{"formula": "C-type Y₂O₃", "case": "Ca replacing Y next to N replacing O, charge +2, spin 1, on the Y site with 6 O at a mean 2.28 Å, about C1 symmetry, nucleus: Y with 5 O at 2.16 to 2.31 Å and 1 N at 2.70 Å, 2.7 Å from the atom with the most spin", "xc": "r²SCAN on HSE06 geometries", "remark": "the isotropic part lacks core polarization", "A_iso(⁸⁹Y) [MHz]": -2.70, "axial component b of the ⁸⁹Y hyperfine tensor (where A∥ = a + 2b) [MHz]": -1.12}